DFT results

Compound & Space group & Case & Method & Remark & Result \\
\hline
full-Heusler MnCo$_{2}$Al & - & Cu-on-Co substitution, sublattice concentration 1/16 & HSE & - & density of electronic states g(E) within roughly 0.4 eV on either side of the Fermi level 0.451 states/eV per atom; spin polarization P close to the Fermi level -30.94 %; M$_{tot}$ per cell 42.45 μ_B; largest local spin magnetic moment μ$_{spin}$ 3.525 μ_B \\
triclinic CuWO$_{4}$ & P$\bar{1}$, no. 2 & Y-on-W substitution, sublattice concentration 1/4 & HSE & not the ground state & substitutional energy 3.3 eV \\
famatinite Cu$_{3}$SbS$_{4}$ & - & Mg-on-Cu substitution (site 2 of 2), sublattice concentration 1/12 & r²SCAN & - & density of electronic states g(E) within roughly 0.4 eV on either side of the Fermi level 0.278 states/eV per atom \\
HgZn$_{2}$Se$_{3}$ & P3m1, no. 156 & Fe-on-Zn substitution (site 4 of 4), sublattice concentration 1/12 & DFT-LDA & doubtful: the moment doesn't fit the electron count, so bands are partly filled on this k-mesh & M$_{tot}$ per cell 4.222 μ_B; largest local spin magnetic moment μ$_{spin}$ 3.413 μ_B \\
BaAgZn$_{2}$ & R$\bar{3}$m, no. 166 & (11$\bar{2}$0) facet, 4.5 Å slab & r²SCAN & - & mean nearest-neighbor separation 2.800 angstrom; film thickness t from the outermost nuclear positions 2.455 angstrom; shortest nearest-neighbor distance 2.619 angstrom \\
Ti6InBi & Pm-3 & neutral Ti-on-In antisite, 32-atom cell, from the pure elements & PET-OMat-S (machine-learned potential) & - & formation energy E$_{f}$ 0.4 eV \\
Pt$_{2}$Ni$_{3}$ & I4/mmm, no. 139 & (101) facet, 7.9 Å slab & r²SCAN & - & WF 4.7 eV \\
RbO$_{8}$ & C2/m, no. 12 & - & r²SCAN & doubtful: the average over energy may be far from the value at the Fermi level itself, and can even change the other way & density of electronic states g(E) within roughly 0.4 eV on either side of the Fermi level 0.382 states/eV per atom \\
inverse spinel MgIn$_{2}$O$_{4}$ & Imma, no. 74 & Ag-on-Mg substitution, sublattice concentration 1/4 & r²SCAN & - & M$_{tot}$ per cell 1 μ_B; largest local spin magnetic moment μ$_{spin}$ 0.466 μ_B \\
Hg3Se2Te & Cc & (010) surface, 6.7 Å film & DFT-LDA & - & electron affinity (EA) 4.7 eV \\
Mo$_{5}$Sb$_{4}$ & I4/m, no. 87 & Pb-on-Sb substitution, sublattice concentration 1/12 & GGA-PBEsol & - & density of electronic states g(E) within roughly 0.4 eV on either side of the Fermi level 0.631 states/eV per atom \\
SrAuAs & P6$_{3}$/mmc, no. 194 & S-on-As substitution, sublattice concentration 1/8 & DFT-LDA & - & theoretical ε(lowest unoccupied) − ε(highest occupied) 0.000 eV \\